Computed values

According to PBEsol on r²SCAN geometries, vacancy-mediated migration of Y in NbC (niobium(IV) carbide) (Fm-3m, no. 225) (on the Nb sublattice, in a pair with one Nb vacancy) (remark: not checked against measurements; the ideal crystal is unstable in this method) has a solute-vacancy binding energy (positive if they attract) of -0.06 eV. According to DFT-r2SCAN, vacancy-mediated migration of Rh in Ti3SiC2 (titanium silicocarbide) (P63/mmc, no. 194) (on the Si sublattice, in a pair with one Si vacancy) (remark: not checked against measurements) has a solute-vacancy binding energy (positive if they attract) of -0.04 eV. According to RPBE on r²SCAN geometries, Mn migration by the vacancy mechanism in OsAl (Pm-3m) (on Os's site, paired with a vacancy of Os) (remark: not checked against measurements) has a solute-vacancy binding energy (positive if they attract) of 0.07 eV. According to RPBE on r²SCAN geometries, Cd migration by the vacancy mechanism in Ta2N (P-31m) (on Ta's site, paired with a vacancy of Ta) (remark: not checked against measurements) has a solute-vacancy binding energy (positive if they attract) of 0.44 eV. According to RPBE on r²SCAN geometries, Li migration by the vacancy mechanism in NiSi2 (Fm-3m) (on Si's site, paired with a vacancy of Si) (remark: not checked against measurements; may not be converged with the cell's size) has a solute-vacancy binding energy (positive if they attract) of -0.26 eV. According to DFT-r2SCAN, Sb migration by the vacancy mechanism in AuAl2 (Fm-3m) (on Al's site, paired with a vacancy of Al) (remark: not checked against measurements) has a solute-vacancy binding energy (positive if they attract) of 0.51 eV. At the RPBE on r²SCAN geometries level, vacancy-mediated migration of Mn in V2N (divanadium nitride) (P-31m, no. 162) (substituting for V, as a complex with a vacant V site) (remark: not checked against measurements) shows a solute-vacancy binding energy (positive if they attract) of 0.23 eV. According to RPBE on r²SCAN geometries, vacancy-mediated migration of Ca in ZrB2 (zirconium boride) (P6/mmm, no. 191) (on the Zr sublattice, in a pair with one Zr vacancy) (remark: not checked against measurements; may not be converged with the cell's size) has a solute-vacancy binding energy (positive if they attract) of -0.31 eV. At the RPBE on r²SCAN geometries level, vacancy-mediated migration of Fe in TiC (titanium monocarbide) (Fm-3m, no. 225) (on the Ti sublattice, in a pair with one Ti vacancy) (remark: not checked against measurements) shows a solute-vacancy binding energy (positive if they attract) of 0.74 eV. At the DFT-r2SCAN level, Ir migration by the vacancy mechanism in Ru2Al3 (I4/mmm) (on Ru's site, paired with a vacancy of Ru) (remark: not checked against measurements) shows a solute-vacancy binding energy (positive if they attract) of 0.08 eV. At the RPBE on r²SCAN geometries level, vacancy-mediated migration of In in MoSi2 (moly disilicide) (I4/mmm, no. 139) (on the Si sublattice, in a pair with one Si vacancy) (remark: not checked against measurements; may not be converged with the cell's size) shows a solute-vacancy binding energy (positive if they attract) of 0.26 eV. According to optB86b-vdW on r²SCAN geometries, V migration by the vacancy mechanism in RuSi (Pm-3m) (on Si's site, paired with a vacancy of Si) (remark: not checked against measurements; the lone guest isn't fully relaxed; a moment differs between the k-meshes) has a solute-vacancy binding energy (positive if they attract) of 0.14 eV. According to PBEsol on r²SCAN geometries, vacancy-mediated migration of Re in RhAl (rhodium aluminide) (Pm-3m, no. 221) (on the Al sublattice, in a pair with one Al vacancy) (remark: not checked against measurements) has a solute-vacancy binding energy (positive if they attract) of 0.08 eV. At the PBEsol on r²SCAN geometries level, vacancy-mediated migration of Ge in AlIr (Pm-3m, no. 221) (on the Al sublattice, in a pair with one Al vacancy) (remark: not checked against measurements) shows a solute-vacancy binding energy (positive if they attract) of 0.39 eV. According to optB86b-vdW on r²SCAN geometries, Hf migration by the vacancy mechanism in NbSi2 (P6222) (on Nb's site, paired with a vacancy of Nb) (remark: not checked against measurements) has a solute-vacancy binding energy (positive if they attract) of 0.12 eV. At the optB86b-vdW on r²SCAN geometries level, vacancy-mediated migration of Ca in CuAl2 (copper dialuminide) (I4/mcm, no. 140) (on the Al sublattice, in a pair with one Al vacancy) (remark: not checked against measurements) shows a solute-vacancy binding energy (positive if they attract) of 1.38 eV.